DFT results

At the r²SCAN level, Co3Ni5Sn4 [P3m1] shows an E_f of 0.01 eV atom⁻¹. At the HSE06 level, AgZnIn2 [R-3m] (-2.4% (0001) biaxial strain) shows an E_strain of 9.852 meV atom⁻¹ and an average in-plane stress (tensile positive) of -3.212 GPa. At the HSE06 level, Nb2WSiGe5 [C2] shows an average volume per atom of 15.3 Å³/atom. According to r2SCAN+rVV10, Hf3W2Se9Te [P3m1] has an E_f of -0.96 eV atom⁻¹. According to HSE06, Rh5Co7 [P3m1] has a D(E) averaged from about 0.4 eV below to about 0.4 eV above EF of 0.445 states/eV per atom, a spin polarization near the Fermi level of -28.51 % and a highest spin moment of any atom of 2.289 μB. According to r²SCAN, Cr5Ge [Cmmm] has an average volume per atom of 11.6 Å³/atom. At the BEEF-vdW level, VFeNi2 [P4/mmm] (+1% (001) biaxial strain) (remark: doubtful) shows a D(E) averaged from about 0.2 eV below to about 0.2 eV above EF of 0.852 states/eV per atom, a Fermi velocity averaged over the Fermi surface of 2.001 10⁵ m/s, a spin polarization near the Fermi level of -93.14 %, a highest spin moment of any atom of 2.001 μB, an E_strain of 1.744 meV atom⁻¹ and an average in-plane stress (tensile positive) of 2.313 GPa. At the vdW-DF2 level, Mo2Co3Al [Cmmm] (external pressure of 4 GPa) shows an average volume per atom of 13.1 Å³/atom. According to GGA-PBEsol, Zn3Ga2Se6 [R3] (-1% (10-10) biaxial strain) has a hole conductivity effective mass (directional harmonic mean) of 0.711 m0, an E_strain of 1.524 meV atom⁻¹ and an average in-plane stress (tensile positive) of -0.940 GPa. At the HSE06 level, SrIn2SnO6 [R-3] shows an average volume per atom of 15.6 Å³/atom. At the HSE06 level, NaBa2Sr2B3N6 [Fmmm] shows an average volume per atom of 16.3 Å³/atom. According to r2SCAN+rVV10, VMnIrNi [Pmmm] (remark: doubtful) has an E_f of -0.40 eV atom⁻¹. At the GGA-PBEsol level, MnCo2Pt8 [C2/m] (cell parameters taken from MnCo2Ni8) shows a mean distance to the closest neighbouring atom of 2.407 angstrom and a mean distance between the platinum site and the 12 closest atoms of 2.468 angstrom. According to r²SCAN, ReMo3O12 [Im-3m] has an E_f of -1.94 eV atom⁻¹. At the r²SCAN level, InAlB2P4 [I-42m] (remark: doubtful) shows an electron band mass of 0.54 m0. According to HSE06, Hf2Zr2C3O [R-3m] has a D(E) averaged from about 0.2 eV below to about 0.2 eV above EF of 0.238 states/eV per atom. At the mBEEF level, Ag2Pt2Ga [Immm] shows a D(E) averaged from about 0.2 eV below to about 0.2 eV above EF of 0.228 states/eV per atom. According to MACE-MPA-0 (machine-learned potential), TiNiSi3 [Cmmm] has a bulk modulus B of 128 GPa. At the MACE-MPA-0 (machine-learned potential) level, Y5Rh2O12 [C2/m] shows an average volume per atom of 13.5 Å³/atom. According to GGA-PBEsol, silver aluminum sulfide [P3m1] has an E_f of -0.74 eV atom⁻¹. According to GLLB-SC, AsNO [Cc] has an electron band mass of 0.61 m0. According to PET-OMAD-S (machine-learned potential), Mo6SnPb [Pm-3] (-1.5% biaxial strain in the (001) plane) has an E_strain of 11.43 meV atom⁻¹ and an average in-plane stress (tensile positive) of -7.588 GPa. According to PET-MAD-S 1.6 (machine-learned potential), KLiZn3O4 [Cm] (+1% (001) biaxial strain) has an E_strain of 0.999 meV atom⁻¹ and an average in-plane stress (tensile positive) of 1.294 GPa. According to PBEsol+DMFT, Y2CrAlO6 [P4/mmm] (remark: not the ground state) has a largest long-lived d-shell local moment in the paramagnetic state of 2.802 μB and a largest instantaneous d-shell moment m_inst of 2.966 μB. According to MACE-MPA-0 (machine-learned potential), Hg2Zn3S2Te3 [R3m] (+3% axial strain along [1-100] at fixed cross-section) has an E_strain of 4.810 meV atom⁻¹ and a uniaxial stress σ (positive in tension) of 1.656 GPa. At the sX-LDA level, Ga2Al3AsSb4 [Cm] (+2% [010] uniaxial strain) shows a calculated VBM–CBM gap of 0.73 eV. At the r²SCAN level, MnFe3Al2 [P-3m1] shows a theoretical density of 6.113 g cm⁻³, a mean distance to the closest neighbouring atom of 2.503 angstrom, a cell parameter a of 4.141 angstrom, a unit cell dimension c of 10.12 angstrom and a mean distance between the iron site and the 8 closest atoms of 2.534 angstrom. At the r²SCAN level, AgBiSiSe4 [P1] (remark: doubtful: the cells may differ in a second way, such as a distortion that only some of them made, so their differences needn't come from the stated change) shows a calculated VBM–CBM gap of 1.37 eV. At the BEEF-vdW level, B3N2P [Fmm2] shows a 50th-percentile optical transition energy of 4.529 eV. At the r²SCAN level, Na2TaVS4 [P-6] (remark: doubtful: two programs disagree under PBEsol) shows a 50th-percentile optical transition energy of 2.742 eV. At the r²SCAN level, La2MnPt3As4 [P-4m2] (FM state) shows an average volume per atom of 19.9 Å³/atom. At the HSE06 level, CaPdPO6 [P312] (on the lattice of BaPdPO6) (remark: doubtful: the average over energy may be far from the value at the Fermi level itself, and can even change the other way) shows a D(E) averaged from about 0.2 eV below to about 0.2 eV above EF of 0.461 states/eV per atom.